Simulation summary

At the PET-OMAD-S (machine-learned potential) level, KNa2Au3C6 (space group C2/m) shows a shear modulus (Hill average) of 21.53 GPa, a Young's modulus (Hill average) of 55.65 GPa, a highest zone-centre vibration of the computed cell of 1980 cm⁻¹, an energy of mixing from NaAuC2 and KAuC2 in the P4/mmm structure of 13.87 meV/atom, a Poisson's ratio (Hill average) of 0.292 and a longitudinal speed of sound in a polycrystal of 3.751 km/s.
At the MACE-MPA-0 (machine-learned potential) level, Na$_2$Hf$_3$ZrN$_6$ (space group No. 8) shows a shear modulus (Hill average) of 76.40 GPa, a Young's modulus (Hill average) of 191.8 GPa, a highest zone-centre vibration of the computed cell of 609.0 cm⁻¹, an energy of mixing from NaHf2N3 and NaZr2N3 in the P-3m1 structure of 2.411 meV/atom, a Poisson's ratio (Hill average) of 0.255 and a longitudinal speed of sound in a polycrystal of 5.340 km/s.
According to PET-OMat-S (machine-learned potential), Hg2Cd4SeTe5 (space group P3m1) has a shear modulus (Hill average) of 13.65 GPa, a Young's modulus (Hill average) of 36.20 GPa, an elastic constant C11 of 56.69 GPa, an elastic constant C12 of 25.33 GPa, an elastic constant C13 of 21.72 GPa and an elastic constant C33 of 61.37 GPa.
At the PET-OMat-S (machine-learned potential) level, Mg2ZnBN3 (space group P63/mmc) shows a shear modulus (Hill average) of 42.23 GPa, a Young's modulus (Hill average) of 112.2 GPa, an elastic constant C11 of 178.0 GPa, an elastic constant C12 of 88.70 GPa, an elastic constant C13 of 52.31 GPa and an elastic constant C33 of 241.6 GPa.
According to rigid-ion Morse (force field), MgSi$_2$O$_5$ (space group No. 63) (remark: doubtful: it relaxed to a cell whose proportions differ from the given one's by over 8%) has a shear modulus (Hill average) of 71.78 GPa, a Young's modulus (Hill average) of 186.0 GPa, a Poisson's ratio (Hill average) of 0.295, a longitudinal speed of sound in a polycrystal of 8.640 km/s, a transverse speed of sound in a polycrystal of 4.657 km/s and an elastic Debye temperature of 716.9 K.
At the DFT-r2SCAN level, BaPdO$_3$ (space group No. 186) shows a shear modulus (Hill average) of 26.64 GPa, a Young's modulus (Hill average) of 70.90 GPa, an elastic constant C11 of 124.7 GPa, an elastic constant C12 of 43.97 GPa, an elastic constant C13 of 25.42 GPa and an elastic constant C33 of 196.1 GPa.
According to DFT-PBEsol, lithium thioindate (space group No. 156) has a shear modulus (Hill average) of 15.23 GPa, a Young's modulus (Hill average) of 41.59 GPa, an elastic constant C11 of 99.24 GPa, an elastic constant C12 of 41.71 GPa and an elastic constant C13 of 25.68 GPa.
According to SevenNet-0 (machine-learned potential), InGa$_2$AlSb$_2$As$_2$ (space group No. 8) has a shear modulus (Hill average) of 18.22 GPa, a Young's modulus (Hill average) of 48.31 GPa, a Poisson's ratio (Hill average) of 0.326, a Vickers hardness (empirical estimate) of 2.751 GPa, a longitudinal speed of sound in a polycrystal of 3.772 km/s and a transverse speed of sound in a polycrystal of 1.917 km/s.